With SevenNet-0 (machine-learned potential), we obtain for cubic Ag1 Au2 In1 (F-43m) a lowest optical phonon frequency at Γ (imaginary shown as negative) of 58.21 cm-1.
Calculations on tetragonal Bi2 S1 Zn4 (P4/mmm) with GGA-PBE yield a DOS near E_F (about ±0.2 eV) of 0.386 states/eV per atom.
With GGA-PBEsol, we obtain for CuAu-ordered Ga2AsSb (P-4m2) a lowest optical phonon frequency at Γ (imaginary shown as negative) of 58.56 cm-1.
With PBE+U, we obtain for Cd3ZnCrO6 (Cc) a volume per atom of 13 Å³/atom.